Computed values

Q: What does r2SCAN+rVV10 give for a B-on-Ge substitution (B_Ge) in ordered GeSe0.25S0.75 (P-1) (ordered alloy, Wyckoff position 2i with 2 S and 1 Se neighbors at an average distance of 2.47 Å)?
A: The Bader charge of the B atom (defect charge +1) is 1.47 e and the Bader charge of the B atom (defect charge -1) is 0.88 e.

Task: estimate the r2SCAN ΔSCF on r2SCAN+rVV10 geometries result for an N atom (bonded to O and Si of the surface) of adsorbed atomic N on amorphous SiO2 with 4.1 Si-CH3 groups/nm² (at a coverage of 0.69/nm²) (remark: not checked against measurements; one small patch, and a learned potential made the glass; at best metastable, as a reacted form is lower; a bond of the surface opens; less sure, as electrons probably drifted into a level that the hole pulls down; about the mean of a spin-split line).
Answer: core-level N 1s binding-energy shift (relative to N bonded to 3 H in gaseous NH3) -0.96 eV and final-state (screening) part of the N 1s shift (relative to N bonded to 3 H in gaseous NH3) -2.54 eV